Simulation summary

| formula | symmetry | theory | result |
|---|---|---|---|
| CsCu(BF4)2 | R-3 | r²SCAN | electron effective mass for density of states calculations 0.70 mₑ; CB effective density of states at 300 K 1.5e+19 cm⁻³; energy separation between the two lowest conduction bands 2.34 eV; VB1–VB2 splitting 0.00 eV |
| MnC6H2O4N2·2H2O | P-1 | HSE | calculated direct band gap 2.32 eV |